Computed values

- gas-phase reaction Si(NiPr2)(OMe)3 → Si(OMe)3 + NiPr2: ωB97M(2)//PBE0-D3(BJ) (remark: not checked against measurements) reaction enthalpy for bond cleavage at 298 K 427.1 kJ mol⁻¹